{"formula": "CsPdSe2", "sg": "C2/m", "case": "temperature: 300", "xc": "r2SCAN+rVV10", "lattice thermal conductivity in its best direction at 300 K by the Boltzmann equation in r2SCAN [W/(m K)]": 0.82, "mean lattice thermal conductivity with one isotope of each element at 300 K by the Boltzmann equation in r2SCAN [W/(m K)]": 0.61, "share of the heat-carrying phonons' scattering that is by four-phonon collisions at 300 K by the Boltzmann equation in r2SCAN [%]": 13, "free path beyond which half of the heat is carried at 300 K by the Boltzmann equation in r2SCAN [nm]": 8.4}